DFT results

HSE06 ΔSCF on r2SCAN+rVV10 geometries predicts that a surface N atom (bonded to Al, and to Ti of the adsorbate; accepting an H bond from N; 0.1 Å below the adsorbate-free surface's top heavy atom) beside the adsorbed product of the step N-H* + TiCl4 → N-TiCl3* + HCl on AlN(10-10) with coadsorbed NH2 and H, one on each first-layer Al and N atom, respectively (adsorbed at an areal density of 1.08/nm²) (remark: its lab check passed, but had no case like this; the product may have lower forms) has a N 1s BE (vs. E_vac of the adsorbate-free surface, one-point calibration to experiment) of 399.31 eV and a ΔBE(N 1s) vs. the substrate peak of -1.62 eV.

HSE06 ΔSCF on r2SCAN+rVV10 geometries predicts that an N atom (in C8H25N4Zr; bonded to H, 2 C and Zr) of reacted Zr(NMe2)4 (turned into C8H25N4Zr (with H from the slab, on O)) on Si0.5Ge0.5(100) with every Si–Ge dimer saturated by OH (on Si) and H (on Ge), adjacent dimers in a row oppositely oriented (adsorbed at an areal density of 0.82/nm²) (remark: its lab check passed, but had no case like this; one random arrangement of the alloy; other products may be lower) has a N 1s BE (vs. E_vac of the adsorbate-free surface, one-point calibration to experiment) of 404.38 eV.